Formula; Method; Remark; Result; observed
SrSnO3–Sr0.5Pb0.5HfO3 heterointerface on a (001) PrScO3 substrate; a dielectric-dependent hybrid + spin-orbit coupling; this method failed a lab check: barrier for electrons; electron barrier from the first layer into the second 1.270 eV; -
ScZn12 on α-Ga2O3(0001); r2SCAN with HSE06 band edges; this method failed its lab check; "electron barrier 0.35 eV; hole barrier 4.28 eV"; -
cubic NdSb(100)/cubic Si(111) stack; r2SCAN+rVV10 with HSE06 band edges; "this method failed a lab check: a barrier's change between two metals on one substrate; 4f levels left out"; "electron barrier 0.27 eV; hole barrier 0.85 eV"; -
Pt(111)/MgGa2O4(001) (spinel type); r2SCAN+rVV10; this method failed a lab check: a work of adhesion's change between two substrates; "work of separation 1.04 J/m²; work of adhesion (at most twice the metal's surface energy) 1.04 J/m²; contact angle 120 degrees"; -
1L h-BN in contact with HfTe2; r2SCAN+rVV10 with HSE06 band edges; -; "electron barrier 3.70 eV; hole barrier 1.921 eV"; -
F-43m ScPtSb(100) on Amm2 BaTiO3(100); r2SCAN+rVV10; -; "work of separation 1.08 J/m²; shortest distance across 1.99 Å; interface dipole 0.23 eV"; -
Mo2C on a GaN(000-1) substrate; r2SCAN meta-GGA; -; interface energy 0.92 J/m²; -
tetragonal WSi2(110) with a cubic BaF2(111) overlayer; r2SCAN+rVV10; this method missed its lab check; electronic permittivity of the film along the normal 2.30; -
amorphous Ti1O1.45N0.36 on monolayer WS2; r2SCAN with hybrid band edges; "a learned potential made the glass; this method failed its lab check"; "electron barrier -0.058 eV; hole barrier 1.405 eV"; -
interface between largely disordered BaOs and a-Al2O3, interfacial oxygen 2 nm⁻²; r2SCAN meta-GGA; "a learned potential made the glass; this method failed its lab check"; effective work function 2.956 eV; -
interface between crystalline TaAlC2 and a-Al2O3, interfacial oxygen 7 nm⁻²; r2SCAN with HSE06 band edges; "a learned potential made the glass; doubtful"; hole barrier 4.305 eV; -
tetragonal ZnSnP2(110)/tetragonal Ga2AsP(112) [zincblende (110)] interface, coincidence cell 3; r2SCAN+rVV10 with HSE06 band edges; not checked against measurements; "valence offset (film less substrate) -0.18 eV; conduction offset (film less substrate) -0.22 eV"; -
hexagonal WS2(0001)/6H SiC(0001)B interface; r2SCAN+rVV10 with HSE06 band edges; -; "valence offset (film less substrate) 0.23 eV; conduction offset (film less substrate) -1.18 eV"; -
orthorhombic BaCl2(101)/orthorhombic Cu3AsS4(110) interface; r2SCAN+rVV10 with HSE06 band edges; -; "valence offset (film less substrate) -2.60 eV; conduction offset (film less substrate) 2.68 eV"; -
PtSi on Si(110); r2SCAN with HSE06 band edges; this method failed its lab check; "electron barrier 0.71 eV; hole barrier 0.41 eV"; PtSi on Si: Schottky barrier for electrons 0.9 eV ((100) face, n-type Si, polycrystalline metal, I-V), Schottky barrier for holes 0.24 eV ((001) face, laterally homogeneous, image-force corrected, I/V)
a-GaO1.29N0.14–GaAs interface; dielectric-dependent PBE0; "a learned potential made the glass; this method failed its lab check"; calculated insulator gap 4.288 eV; -
crystalline Mo3AlN4 on amorphous ZrO2 with 7 O/nm² between them; r2SCAN meta-GGA; a learned potential made the glass; work function of the parted electrode 6.041 eV; -
Hg0.375Mg0.625S0.875Se0.125/Hg0.3125Mg0.6875S on MgS0.5Se0.5(001); HSE06 + spin-orbit coupling; -; "electron barrier from the first layer into the second 0.155 eV; hole barrier from the first layer into the second 0.156 eV; calculated first layer's gap 2.260 eV; calculated second layer's gap 2.570 eV"; -
cubic Cr(100)/cubic InSb(100) stack; r2SCAN+rVV10 with HSE06 band edges; this method failed a lab check: a barrier's change between two metals on one substrate; "electron barrier -0.29 eV; hole barrier 0.38 eV"; -
RhGa on a 4H-SiC(000-1) substrate; r2SCAN with HSE06 band edges; this method failed its lab check; "electron barrier 1.71 eV; hole barrier 1.43 eV"; -
TaNi3 on an AlGaN2(0001) substrate; r2SCAN with HSE06 band edges; this method failed its lab check; "electron barrier 1.46 eV; hole barrier 2.73 eV"; -
orthorhombic ZrSi2(021) with a hexagonal Ti5Si3(10-11) overlayer; r2SCAN+rVV10; -; "work of separation 3.08 J/m²; shortest distance across 2.30 Å; contact potential -1.33 eV"; -
hexagonal ScB2(0001) with a TiSi2(001) (Fddd) overlayer; r2SCAN+rVV10; -; "work of separation 4.55 J/m²; shortest distance across 2.11 Å; contact potential -2.07 eV"; -
K on GaAs(001); r2SCAN meta-GGA; -; interface energy -0.23 J/m²; -
cubic MgO(100) with a cubic YZn(110) overlayer; r2SCAN+rVV10; this method failed a lab check: work of separation; work of separation 0.84 J/m²; -
1L arsenene in contact with Ag(111); r2SCAN+rVV10 with HSE06 band edges; this method failed a lab check: a barrier's change between two contacts, against spectra; "electron barrier 0.496 eV; hole barrier 1.609 eV"; -
NaNbO3/NaSbO3 on NaNbO3(001); a dielectric-dependent hybrid + spin-orbit coupling; this method failed a lab check: barrier for electrons; electron barrier from the first layer into the second -0.667 eV; -
cubic VN(100) with an orthorhombic Cu2SnTe3(010) overlayer; r2SCAN+rVV10; -; "work of separation 0.53 J/m²; shortest distance across 2.91 Å; contact potential 0.79 eV"; -
1L SnS in contact with NiAl(110); r2SCAN+rVV10 with HSE06 band edges; this method failed a lab check: a barrier's change between two contacts, against spectra; "electron barrier 0.932 eV; hole barrier 1.205 eV"; -
1L ZrS3 in contact with CoSi2(110); r2SCAN+rVV10 with HSE06 band edges; this method failed a lab check: a barrier's change between two contacts, against spectra; "electron barrier 0.157 eV; hole barrier 1.867 eV"; -
In0.4375Ga0.5625P–In0.5625Al0.4375P heterointerface on a (001) GaAs substrate; HSE06 + spin-orbit coupling; -; "electron barrier from the first layer into the second 0.039 eV; hole barrier from the first layer into the second 0.209 eV; calculated first layer's gap 1.955 eV; calculated second layer's gap 2.203 eV"; -
HfSi2 on a Si(100) substrate, with interfacial S; r2SCAN meta-GGA; -; interface energy 0.80 J/m²; -